MACE-MPA-0 (machine-learned potential) gives CuAlNBr (R3m) (remark: doubtful: it includes the strain energy of another functional's geometry) a formation energy of -0.03 eV per atom.

DFT (LDA) gives Na5AgF6 (P2/m) (+1.6% uniaxial strain along [100]) an electron effective mass of 0.68 m0.

DFT-PBEsol predicts that ordered Ga0.75Al0.25Sb (Pm) has an E − E(Cm order, 42% unlike pairs) of 0.114 meV per atom.

PET-OMat-S (machine-learned potential) predicts that Cs3KRb2Cl3Br3 (Cmm2) (+3.6% biaxial strain in the (010) plane, other dimensions held) has an E(ε) − E(0) of 8.219 meV per atom and an average of the two in-plane principal stresses (tension taken as positive) of 0.844 GPa.